Computed values

free-standing (111) slab of polar orthorhombic (Pca21) Hf<sub>0.5</sub>Zr<sub>0.5</sub>O<sub>2</sub> with 5 cation layers, P ∥ c, alternating Hf/Zr planes, 2 × (OH⁻ on the P+ face, H⁺ on the P− face) adsorbed per 45 Å² | LDA on r²SCAN+rVV10 geometries (remark: not checked against measurements; it may have no barrier to the lower form; sensitive to the arrangement of H; only metastable) | vacuum level difference between the polar faces (positive minus negative) 0.26 eV
free-standing (011) slab of polar orthorhombic (Pca21) ZrO<sub>2</sub> with 8 cation layers, polar c axis, 38 Å² surface cell with 3 H<sub>2</sub>O adsorbed per face and 1 H⁺ moved from the P+ face to the P− face | PBEsol on r²SCAN+rVV10 geometries (remark: not checked against measurements; some molecules are loosely bound and turn easily; sensitive to the arrangement of H) | vacuum level difference between the polar faces (positive minus negative) -0.27 eV
free-standing (111) slab of polar orthorhombic (Pca21) HfO<sub>2</sub> with 3 cation layers, polar c axis, OH⁻ groups added to the positive face and H⁺ ions to the negative face, 1 of each per 45 Å² surface cell | r²SCAN+rVV10 (remark: not checked against measurements; sensitive to the arrangement of H) | vacuum level difference between the polar faces (positive minus negative) 0.39 eV | ionisation energy change ΔIE from the bare film (bulk band-edge reference, two-face average) -0.58 eV
a free-standing (0001) film of 6 cation layers cut from wurtzite (P63mc) AlN, 2×2 cell, with 3 × (F⁻ added on the positive face and H⁺ added on the negative face) per 33 Å² cell | HSE06 on r²SCAN+rVV10 geometries (remark: not checked against measurements; sensitive to the arrangement of H) | vacuum level difference between the polar faces (positive minus negative) 5.53 eV